NbAs2 [C2/m], (001) surface, ending in As over Nb by DFT (r2SCAN) -> outer atoms move out from slab middle (As) -0.50 Å
PtCa2O4 [Pbam, #55], (0 1 0) surface, Ca-terminated, with O beneath, from the bulk band edges by DFT (r2SCAN) -> ionization potential 3.92 eV
WGaSr2O6 [P21/c, #14], (1 0 0) surface, terminated by half a layer of Ga, with O beneath, from the bulk band edges by r²SCAN+U -> ionization potential 3.90 eV
zirconium ditelluride [P63mc, #186], (0001) surface, Te-terminated, with Zr beneath by r²SCAN+rVV10 -> mean surface energy 0.16 J/m², cleavage energy 20.1 meV/Å², mean tensile surface stress averaged over directions 0.0 N/m
C8H4F3N [P21/c, #14], vacancy on the fluorine sublattice, site 4e at 0.2 0.61 0.25 by r²SCAN+rVV10 with HSE06 band edges (remark: further charges may be stable) -> transition level above valence band (+1/0) 1.34 eV, transition level below conduction band (+1/0) 3.43 eV
skutterudite Ru4PrSb12, (1 1 0) surface, Sb-terminated, with 2 Sb beneath and, on the other side, terminated by 2 Sb, with Ru2Sb2 beneath by DFT (r2SCAN) -> mean surface energy 1.03 J/m², mean tensile surface stress averaged over directions 0.2 N/m
Hf2N2S [Immm, #71], sulfur-on-nitrogen antisite by r²SCAN with HSE06 band edges -> emission width at 300 K (hole capture at charge 0) 0.47 eV
chalcopyrite BeSiAs2 [I-42d], (101) surface, ending in half a plane of As over Be by DFT (r2SCAN) -> mean surface energy 1.15 J/m², empty surface states below conduction bottom 0.88 eV, mean tensile surface stress averaged over directions 2.7 N/m
ordered Mg0.75Zn0.25O [R-3m, #166], (01-15) surface, terminated by half a layer of Zn, with O beneath, from the bulk band edges by DFT (r2SCAN) -> ionization potential 5.28 eV
UAsP [P4/nmm], (100) surface, ending in UAsP over UAsP by DFT (r2SCAN) -> surface energy 1.39 J/m2
HfMo2O8 [P-31c], O vacancy, site 12i at 0.16 0.5 0.13 by hybrid DFT (HSE06) (remark: further charges may be stable) -> transition level above valence band (+2/+1) 3.71 eV, transition level below conduction band (+2/+1) 0.95 eV
gadolinium aluminate perovskite, (0 0 1) surface, terminated by 2 O, with O beneath by DFT (r2SCAN) -> moment within spheres of topmost atoms (Gd) 6.83 μB